Computed values

crystal  case  theory  remark  relative contribution of the named vibration to the band [%]
amorphous SiO2 with 4.1 OH per nm²  band of the bend of CH bonded to two C (mixed with the C-C stretch of CH bonded to two C; the highest in wavenumber of 6 such; one mode per cell) at the reacting site after the step O-H* + SiPh(OMe)3 → O-SiPh(OMe)2* + MeOH, 1.5 nm² cell  r2SCAN+rVV10  one small patch, and a learned potential made the glass; the product may have lower forms  71